Task: estimate the rev-vdW-DF2 result for I* on Al-terminated Al₃Ta(110) with C preadsorbed at a coverage of 9.3 nm⁻² (simulation cell of 1.4 nm² in the surface plane) (remark: this method missed its lab check on clean surfaces; the surface itself rearranges; the layer has a lower arrangement that the search missed; the search may have missed a lower arrangement of the layer; may include a further rebuilding of the surface).
Answer: adsorption energy E_ads (negative = bound) -3.66 eV

Task: estimate the rev-vdW-DF2 result for Ru(MeCp)2 adsorbed on Ru(0001) precovered with 7.5 NH per nm² (1.59 nm² cell) (remark: this method missed its lab check on clean surfaces; the layer has a lower arrangement that the search missed).
Answer: adsorption energy E_ads (negative = bound) -0.92 eV

Task: estimate the RPBE-D3//r2SCAN+rVV10 result for OH adsorbed on low-cristobalite SiO₂(101) with a surface OCH₃ density of 4.9 nm⁻² (adsorbed without dissociation, 0.61/nm²) (remark: not checked against measurements; at best metastable, as a reacted form is lower in r2SCAN+rVV10).
Answer: adsorption energy (negative if bound) -0.22 eV

Q: What does optB88-vdW//rev-vdW-DF2 give for Mo(N(CH3)2)4 adsorbed on Mo(110) precovered with 5.7 CH3 per nm² (1.75 nm² cell) (remark: the same calculation in rev-vdW-DF2 missed its lab check on clean surfaces)?
A: The adsorption energy E_ads (negative = bound) is -0.90 eV.

Q: What does optB88-vdW//rev-vdW-DF2 give for RhCl(CO)2 adsorbed on Rh(111) precovered with 5.0 C2H5 per nm² (1.01 nm² cell) (remark: the same calculation in rev-vdW-DF2 missed its lab check on clean surfaces; the layer rearranges into a higher form than its reference, and a lower one may exist)?
A: The adsorption energy E_ads (negative = bound) is -2.25 eV and the adsorption energy penalty vs. the clean surface (positive = weaker binding) is 1.29 eV.